| crystal | symmetry | system | functional | result |
|---|---|---|---|---|
| Cd3S2Se | Cm | -0.75% biaxial strain in the (100) plane | PBEsol | lattice constant a 15.57 Å; lattice constant b 4.157 Å; lattice constant c 9.884 Å; density 5.162 g/cm³; mean distance to the nearest neighbour 2.539 Å; shortest distance from Cd to its first shell of neighbours 2.517 Å |
| Co2Ni5 | Immm | uniaxial strain ε = +2% along [100] | PBEsol | lattice constant a 2.490 Å; lattice constant b 3.423 Å; lattice constant c 17.16 Å; density 9.340 g/cm³; mean distance to the nearest neighbour 2.438 Å; shortest distance from Ni to its first shell of neighbours 2.430 Å |